Computed values

crystal	space group	method	result
yttrium dibromide	I4/mmm, tetragonal	r²SCAN+rVV10	volume 27 Å³/atom
Li2PtP	P3m1, trigonal	DFT (r2SCAN)	energy of formation -0.8 eV/atom